First-principles data

With OFR2, we obtain for a neutral H interstitial in ScInTe2 (R3m) (28-atom cell, from the pure elements) (remark: doubtful: it includes the strain energy of another functional's geometry) an energy of formation of 0.36 eV.

Calculations on orthorhombic AsAu2Cs4Sb (Amm2) with HSE06 yield a calculated largest energy gap near the Fermi level of 1.585 eV and a calculated electronic gap between occupied and empty levels of 1.585 eV.

Calculations on a Te_Ta center in double perovskite strontium aluminum tantalate (Fm-3m) (sublattice concentration 1/4) with HSE06 (remark: doubtful: it includes the strain energy of another functional's geometry) yield an energy of substitution of 8.86 eV.

Calculations on tetragonal Br4InK3 (I4/mmm) with PBEsol yield an elastic stiffness c33 of 39.24 GPa, an elastic stiffness c44 of 4.12 GPa, an isotropic Poisson ratio (VRH) of 0.304, a polycrystalline longitudinal sound velocity of 2.874 km/s, a polycrystalline transverse sound velocity of 1.524 km/s and an elastic-constant Debye temperature TD of 155.2 K.

With r2SCAN, we obtain for monoclinic KMnF4 (potassium tetrafluoromanganate(III)) (P21/c) a calculated largest energy gap near the Fermi level of 1.573 eV and a calculated electronic gap between occupied and empty levels of 1.573 eV.

Calculations on orthorhombic AlAsGaSb(010) (Pmm2) (14.6 Å thin film) with r2SCAN yield a VBM depth below vacuum of 4.91 eV.

Calculations on Li substituting for Ti in 1T-TiS2 (P-3m1) (1 in 9) with PBEsol+DMFT yield a largest local d moment surviving at long times in the paramagnet of 0.010 μ_B and a largest instantaneous d-shell moment m_inst of 1.417 μ_B.

Calculations on a Ni_Bi center (site 2 of 2) in beta-bismuth tantalate (25% Ni-doped) with LDA+U yield a total spin moment ms of the cell of 1 μ_B and a largest on-site spin moment of 0.819 μ_B.